Simulation summary

Calculations on cubic AlAgTl2F6 [Fm-3m, No. 225] with r2SCAN yield a bulk modulus of 62 GPa, a shear modulus of 10 GPa and a Young's modulus of 27 GPa.
Calculations on cubic AlLiRb2F6 [Fm-3m, No. 225] with PBEsol yield a bulk modulus of 48 GPa, a shear modulus of 17 GPa and a Young's modulus of 45 GPa.
Calculations on Rb2K4SbP [R-3m] with r2SCAN+rVV10 yield a bulk modulus of 17 GPa, a shear modulus of 10 GPa and a Young's modulus of 25 GPa.
Calculations on rhombohedral Al4Ga6Au2Pt3 [R-3m, No. 166] with r2SCAN yield a bulk modulus of 119 GPa, a shear modulus of 22 GPa and a Young's modulus of 62 GPa.